{"formula": "Ni2AuZn", "sg": "I-4m2", "xc": "SevenNet-l3i5 (machine-learned potential)", "lowest optical phonon at the zone centre (negative if imaginary) [cm⁻¹]": 94.38}
{"formula": "NaCuC₂", "sg": "P4/mmm, No. 123", "xc": "GGA-PBEsol", "lowest optical phonon at the zone centre (negative if imaginary) [cm⁻¹]": 93.42}
{"formula": "Y5ScAl4", "sg": "P4/mmm", "xc": "PET-MAD-S 1.6 (machine-learned potential)", "lowest optical phonon at the zone centre (negative if imaginary) [cm⁻¹]": 60.82}
{"formula": "Zn₂SeTe", "sg": "I4̄2d, No. 122", "xc": "PET-OMat-S (machine-learned potential)", "lowest optical phonon at the zone centre (negative if imaginary) [cm⁻¹]": 58.37}
{"formula": "V₂MoCr", "sg": "Fm3̄m, No. 225", "xc": "MACE-MPA-0 (machine-learned potential)", "lowest optical phonon at the zone centre (negative if imaginary) [cm⁻¹]": 244.6}
{"formula": "InNiO₃", "sg": "Pnma, No. 62", "xc": "MACE-MPA-0 (machine-learned potential)", "lowest optical phonon at the zone centre (negative if imaginary) [cm⁻¹]": -139.9}
{"formula": "Mg3SnSe4", "sg": "I-42m", "xc": "GGA-PBEsol", "lowest optical phonon at the zone centre (negative if imaginary) [cm⁻¹]": 45.05}
{"formula": "WTi2VO8", "sg": "Cmmm", "xc": "GGA-PBEsol", "remark": "not the ground state", "lowest optical phonon at the zone centre (negative if imaginary) [cm⁻¹]": 109.4}